Relaxed structures from a DFT study of the aqueous cleavage of the Si-N bond of Si(CH3)3-NHSiH3 (a cluster model of SiCN) by HF2⁻ with NH4⁺; 3 further explicit waters, its parts already together

They can include metastable forms and fragments. Learned potentials proposed many of the starting structures.

The reactants' complex (3 C, 2 F, 24 H, 2 N, 3 O and 2 Si atoms, singlet), relaxed in B3LYP-D4 in a continuum of water:
36
pbc="F F F"
C 2.934 0.017 -1.507
Si 1.967 0.423 0.025
C 2.742 -0.248 1.575
C 1.556 2.228 0.154
N 0.353 -0.446 -0.156
Si 0.271 -2.24 0.013
F -1.51 0.61 1.453
F -0.853 0.316 -2.364
N -3.096 -1.01 -2.041
O -0.212 1.426 3.58
O -2.017 2.135 -0.734
O -3.393 -1.047 0.765
H 3.91 0.529 -1.474
H 2.402 0.355 -2.41
H 3.122 -1.065 -1.597
H 2.082 -0.099 2.444
H 3.688 0.283 1.771
H 2.974 -1.322 1.491
H 0.936 2.433 1.041
H 1.015 2.578 -0.738
H 2.487 2.811 0.244
H -0.335 -0.029 0.536
H 1.473 -2.813 -0.624
H -0.959 -2.691 -0.668
H 0.233 -2.542 1.457
H -0.698 1.121 2.769
H -3.884 -0.512 -2.466
H -3.051 -1.954 -2.438
H -2.187 -0.488 -2.236
H -3.24 -1.073 -1.004
H 0.686 1.609 3.269
H -0.071 -0.163 -1.099
H -1.586 1.549 -1.398
H -1.869 1.657 0.113
H -3.195 -1.906 1.167
H -2.678 -0.434 1.089

The products' complex (3 C, 2 F, 24 H, 2 N, 3 O and 2 Si atoms, singlet), relaxed in B3LYP-D4 in a continuum of water:
36
pbc="F F F"
C 1.496 -0.693 0.153
Si 1.274 -0.002 -1.554
C 2.482 1.349 -1.955
C 1.193 -1.302 -2.875
N -0.787 2.653 0.803
Si 0.585 3.664 1.155
F -0.228 0.723 -1.542
F -2.955 -1.094 1.621
N -1.055 0.38 2.605
O -2.358 -1.163 -0.906
O -1.823 -3.469 1.981
O -0.987 -3.539 -0.745
H 0.685 -1.394 0.406
H 2.453 -1.237 0.218
H 1.511 0.113 0.904
H 3.503 0.933 -1.994
H 2.47 2.143 -1.192
H 2.26 1.8 -2.935
H 2.15 -1.849 -2.918
H 1.014 -0.849 -3.864
H 0.392 -2.029 -2.673
H -1.699 3.113 0.848
H 0.879 4.696 0.123
H 1.775 2.789 1.283
H 0.314 4.349 2.442
H -0.937 1.227 1.99
H -1.269 0.678 3.561
H -0.743 2.119 -0.069
H -0.18 -0.152 2.613
H -1.846 -0.232 2.223
H -1.75 -0.426 -1.084
H -2.602 -1.083 0.059
H -1.468 -3.618 1.079
H -2.276 -2.593 1.9
H -1.432 -2.663 -0.875
H -0.04 -3.341 -0.789
